First-principles data

tetragonal PaThSi2O8 (space group I-4m2) was studied in r²SCAN shifted to the HSE06 gap, where its ordinary-ray index of refraction at a wavelength of 589 nm equals 1.80 and its n (E ∥ c, λ = 589 nm) equals 1.84.
MgFe2RuC (space group P4/mmm) was studied in r²SCAN, where its elastic constant C11 equals 308 GPa, its elastic constant C12 equals 82.8 GPa, its elastic constant C13 equals 83.5 GPa, its elastic constant C33 equals 426 GPa, its elastic constant C44 equals 85.0 GPa and its elastic constant C66 equals 71.8 GPa.
trigonal NpPbNaBr6 (space group P-31c) was studied in r²SCAN+rVV10 shifted to the HSE06 gap, where its ordinary-ray index of refraction at a wavelength of 589 nm equals 1.92 and its n (E ∥ c, λ = 589 nm) equals 1.90.
Within r²SCAN, TmZn (space group Pm-3m) is found to have a color coordinate L* of 77, a redness (a*) of -2, a b* value of 2 and a chroma (C*_ab) of 2.